Simulation summary

r²SCAN predicts that W2IrPt in Pmmm, no. 47 has a volume of 15.1 Å³/atom.